Simulation summary

[LDA] InV4Nb (space group F-43m, cubic), neutral Nb-on-In antisite (Nb(In)), 24-site supercell, all Δμ = 0 relative to the elemental phases (remark: doubtful: it includes the strain energy of another functional's geometry): defect formation energy = -0.5 eV
[mBEEF] AgPtZrMg (space group F-43m, cubic): density of states within about 0.2 eV of the Fermi level = 0.628 states/eV per atom, mean Fermi velocity = 4.672 10⁵ m/s